Computed values

Ba2AlSi (Amm2), (0 1 0) surface plane by DFT-r2SCAN (remark: on (010), with the saddle 0.13 eV below the gas) → r²SCAN barrier height Eb for dissociative chemisorption of gaseous NH3 0.00 eV
ordered In1.5Ga0.5O3 (Ia-3), phosphorus interstitial (P_i) by a hydrogen-like model (on r2SCAN's band mass) (remark: a hydrogen-like estimate) → donor level below the CBM 0.02 eV, energy separation between the deepest defect level and the nearest band edge 0.21 eV
ScHf7B16 (P6/mmm), no spin by DFT-r2SCAN → mass density 10.26 g/cm^3, atomisation energy per atom 7.23 eV atom⁻¹, D(EF) 0.078 per eV per atom
trirutile MgSb2O6, gap: G0W0, wavelength: 589, thickness: 500 by r2SCAN with independent particles and G0W0's gap, at 589 nm → real part of the refractive index at 589 nm (provided the direct gap exceeds the photon energy) 1.88, birefringence at 589 nm (if below the direct band gap) 0.079
In8Te3Se16S (I4/m) by G0W0 with spin-orbit coupling → calculated bandgap 2.16 eV
Hg4SeS3 (Pmn21) by DFT-HSE06 → calculated minimum direct energy gap 0.27 eV, bandgap calculated with spin–orbit coupling (SOC) 0.25 eV
CdNb2O6 (Pbcn) by DFT-r2SCAN → OH adsorption free energy 2.02 eV, OER overpotential 0.90 V, reaction Gibbs energy ΔG of the OH-to-O step 2.13 eV, absolute deviation of the OH* → O* reaction free energy from 1.6 eV 0.53 eV
SrGa2O4 (P21/c) by r2SCAN (on a learned potential's structures, which DFT didn't relax again where its forces were small, with any size correction from that potential's own relaxations) (remark: here with no correction for the supercell's size) → activation barrier for interstitial hydrogen migration in three dimensions 0.888 eV
ErFeIr (Imma), (1 0 1) surface plane by DFT-r2SCAN → E_vac − EF 3.01 eV
CuPt-type In0.5Ga0.5P, (11-20) surface plane by DFT-r2SCAN → IP 5.41 eV
Sc3MgC (Pm-3m) by DFT (LDA) (remark: the magnetic order is undecided) → net spin moment 0.13 μ_B/atom
Sb2AsSe2 (C2/m) by DFT-HSE06 → calculated minimum direct energy gap 0.52 eV, bandgap calculated with spin–orbit coupling (SOC) 0.29 eV